DFT results

PET-OMat-S (machine-learned potential) predicts that CoNiAl2 (I4/mmm) has a lowest zone-center optical phonon frequency (negative if imaginary) of 168.8 cm^-1.
MACE-MPA-0 (machine-learned potential) predicts that Co7 Ru2 Y3 (R-3m) has a lowest zone-center optical phonon frequency (negative if imaginary) of 63.37 cm^-1.
PET-OMAD-S (machine-learned potential) gives Al1 In4 Mg4 (Cm) a lowest zone-center optical phonon frequency (negative if imaginary) of 38.63 cm^-1.
DFT (PBEsol) predicts that Al1 Na1 O4 Si1 (I-4) has a lowest zone-center optical phonon frequency (negative if imaginary) of 133.4 cm^-1.
PET-OMat-S (machine-learned potential) gives Ca2MgHg4Ga3 (P-4m2) a lowest zone-center optical phonon frequency (negative if imaginary) of 22.78 cm^-1.
HSE06 hybrid DFT gives Au1 Pd2 Sn1 (P4/mmm) (remark: doubtful: it relaxed to a cell whose proportions differ from the given one's by over 8%) a lowest zone-center optical phonon frequency (negative if imaginary) of 52.64 cm^-1.
PET-OMat-S (machine-learned potential) gives Ca1 I1 N1 Sr1 (P-6m2) a lowest zone-center optical phonon frequency (negative if imaginary) of 44.52 cm^-1.
SevenNet-0 (machine-learned potential) gives As1 Bi1 Sb2 (I-42d) a lowest zone-center optical phonon frequency (negative if imaginary) of -50.82 cm^-1.
MACE-MPA-0 (machine-learned potential) gives V7Ir (I4/mmm) a lowest zone-center optical phonon frequency (negative if imaginary) of 124.4 cm^-1.
r2SCAN meta-GGA gives Ge1 Mn1 Zn1 (P4/nmm) (remark: not the ground state; doubtful) a lowest zone-center optical phonon frequency (negative if imaginary) of 86.40 cm^-1.
PET-OMat-S (machine-learned potential) predicts that Al4 Co2 Cu1 Ir1 (R-3m) has a lowest zone-center optical phonon frequency (negative if imaginary) of 95.28 cm^-1.
DFT (PBEsol) predicts that Ag2 Br3 Cs1 (Cmcm) has a lowest zone-center optical phonon frequency (negative if imaginary) of 13.33 cm^-1, a mean clamped-ion dielectric constant of 3.721 and a static refractive index n(0) averaged over directions of 1.929.